{"compound": "Mg26BeO27", "space_group": "Fm-3m", "method": "r2SCAN+rVV10", "ΔE_f [eV per atom]": -2.99}
{"compound": "CsSc10Te12", "space_group": "P2/m", "method": "r2SCAN", "ΔE_f [eV per atom]": -1.40}